DFT results

The reaction Cl* + Hf(MeCp)2Me(OMe) → OMe* + Hf(MeCp)2MeCl (Hf(MeCp)2Me(OMe) = methoxo(methyl)bis(methylcyclopentadienyl)hafnium) on chlorinated monoclinic HfO2(-111) surface with 2.3 terminal and 6.9 bridging Cl atoms per nm² (at a gas pressure of 10 Pa, in a 1.31 nm² simulation cell) was studied in transition-state theory on r2SCAN+rVV10 (remark: this method missed its lab check on sticking probabilities; includes the strain of a crowded layer; with estimated vibrations), where its base-10 logarithm of the per-site net rate in s⁻¹ at 150 °C, assuming no competing reactions equals -19.6, its base-10 logarithm of the per-site net rate in s⁻¹ at 250 °C, assuming no competing reactions equals -16.6, its base-10 logarithm of the per-site net rate in s⁻¹ at 350 °C, assuming no competing reactions equals -14.6 and its base-10 logarithm of the per-site net rate in s⁻¹ at 450 °C, assuming no competing reactions equals -13.2. Within optB88-vdW//r2SCAN+rVV10, the reaction [C3H3N2]* + Ru(tmm)(CO)3 → [C3H3N2]Ru(tmm)(CO)2* + CO (Ru(tmm)(CO)3 = tricarbonyl(trimethylenemethane)ruthenium) at a full inhibitor layer of imidazole (bound by imidazole → C3H3N2* + ½ H2; 4.4 per nm²) on Ru (0001), bare (slab cell with a surface area of 1.57 nm²) (remark: not checked against measurements) is found to have a ΔE, separated reactants → adsorbed products of -0.15 eV. MoCl5 adsorbed on a full inhibitor layer of 1-octanethiol (bound by OctSH → C8H17S* + ½ H2; 6.1 per nm²), less one molecule per cell, on W (110), bare (slab cell with a surface area of 1.48 nm²) was studied in transition-state theory on r2SCAN+rVV10 (remark: not checked against measurements; it binds more strongly between the inhibitors; the adsorbed precursor is ionized, so this holds only at about one per cell; with estimated vibrations), where its Arrhenius desorption activation energy of the intact molecule at 400 °C equals 1.12 eV, its log10 of the pre-exponential factor for molecular desorption in s⁻¹ at 400 °C equals 16.8, its lg(k_des/s⁻¹), molecular desorption, T = 250 °C equals 6.0, its lg(k_des/s⁻¹), molecular desorption, T = 400 °C equals 8.5 and its lg(k_des/s⁻¹), molecular desorption, T = 550 °C equals 10.0. Within transition-state theory on optB88-vdW//r2SCAN+rVV10, tricarbonyl(1,3-cyclohexadiene)ruthenium adsorbed on a full inhibitor layer of aniline (bound by aniline → C6H6N* + ½ H2; 5.4 per nm²), less one molecule per cell, on Cu (111), bare (slab cell with a surface area of 1.48 nm²) (remark: not checked against measurements; with estimated vibrations) is found to have a lg(k_des/s⁻¹), molecular desorption, T = 150 °C of 11.5 and a lg(k_des/s⁻¹), molecular desorption, T = 250 °C of 12.8. Bis(1-dimethylamino-2-propoxo)copper adsorbed on a full inhibitor layer of (dimethylamino)trimethylsilane (bound by SiMe3(NMe2) + H* → SiC3H9* + C2H7N; 0.7 per nm²) on methylated amorphous SiO2 (a model of SiOCH), with 2.8 Si-CH3 and 1.4 OH per nm² (1.45 nm² cell) was studied in transition-state theory on rev-vdW-DF2//r2SCAN+rVV10 (remark: not checked against measurements; one patch of a glass that a learned potential made; the slab may have a lower form; with estimated vibrations), where its Arrhenius desorption activation energy of the intact molecule at 250 °C equals 0.68 eV, its lg(k_des/s⁻¹), molecular desorption, T = 150 °C equals 11.0 and its lg(k_des/s⁻¹), molecular desorption, T = 250 °C equals 12.5. MoOCl4 adsorbed on a full inhibitor layer of 3-hexyne (bound by hexyne → C6H9* + ½ H2; 2.8 per nm²) on pristine TiN(100) (at a gas pressure of 10 Pa, in a 1.78 nm² simulation cell) was studied in transition-state theory on r2SCAN+rVV10 (remark: not checked against measurements; the adsorbed precursor has a lower state, perhaps behind a barrier; the adsorbed precursor is ionized, so this holds only at about one per cell; with estimated vibrations), where its log10 of the fractional coverage of physisorbed or chemisorbed intact molecules in equilibrium with the gas at 400 °C, not counting reactions equals 0.0.